With HSE, we obtain for Bi on Si's site in α-quartz SiO2 in P3221 (in its lowest form at each charge) (remark: the supercell may bias an open shell's anisotropy; not checked against measurements) a formation energy sensitivity to equibiaxial tensile strain in the (001) plane for the defect with charge 0, ∂E_form/∂ε of -68 meV/%, a strain sensitivity of the defect formation energy under [100] uniaxial tensile stress, signed minimum over orientations (q = 0) of -53 meV/% and a dE_f/dε for uniaxial stress ∥ [100] (ε > 0 in tension, q = 0, max. over orientations) of 6 meV/%.
Calculations on the Li_Mg–V_Mg center in periclase (magnesium monoxide) (in its lowest form at each charge) with r²SCAN (remark: the supercell may bias an open shell's anisotropy; not checked against measurements) yield a lowest (most negative or least positive) strain derivative of the formation energy among defect orientations, (001) biaxial tension, charge state -1, Fermi level at the valence band maximum of -16 meV/%, a biaxial strain coefficient of the defect formation energy ((001) plane, tensile positive), highest value over all orientations, charge state -1, Fermi energy at the valence-band edge of -15 meV/%, a lowest slope of formation energy vs. tensile strain among defect orientations, uniaxial stress along [110], charge -1, Fermi level at the valence band maximum of -17 meV/% and a strain coefficient of the formation energy (tension positive) for uniaxial loading along [110] with free lateral relaxation, most positive over orientations, charge -1, Fermi level at EV of 2 meV/%.
With r²SCAN, we obtain for the point defect S_O in monoclinic hafnium(IV) oxide in P21/c (in its lowest form at each charge) (remark: the supercell may bias an open shell's anisotropy; not checked against measurements) a gradient of formation energy against tensile biaxial strain, (001) plane, charge -1, p-type limit (EF at VBM) of -310 meV/% and a dE_f/dε (uniaxial stress ∥ [100], tensile ε > 0, q = -1, EF = E_VBM) of -68 meV/%.
With DD-r²SCAN, we obtain for Li on Zn's site next to Si on Ga's site in InGaZnO4 in P2/m (with its cations ordered, in its lowest form at each charge) (remark: the supercell may bias an open shell's anisotropy; not checked against measurements) a gradient of formation energy against tensile biaxial strain, (001) plane, charge +1, p-type limit (EF at VBM) of 206 meV/% and a dE_f/dε (uniaxial stress ∥ [100], tensile ε > 0, q = +1, EF = E_VBM) of 25 meV/%.